First-principles data

Li1 Mg1 Pt1 Sb1 in F4̄3m was studied in r²SCAN, where its volume equals 17.0 Å3/atom.

Within MACE-MPA-0 (machine-learned potential), HfTi3Mn2 in P4/mmm is found to have a volume of 15.3 Å3/atom.